crystal & space group & theory & K0 [GPa] \\
\hline
Ta4Ti2NbVB8 & C2/m & PET-OMat-S (machine-learned potential) & 223 \\